HF/TFA (270 °C, 3000 Pa) by B3LYP-D3(BJ) (remark: the pressure is the additive's, beside 1,000 Pa of HF) → energy of the helper-mediated transition state (TS) on nitride -0.46 eV, TS energy of the additive-assisted pathway on oxide 0.26 eV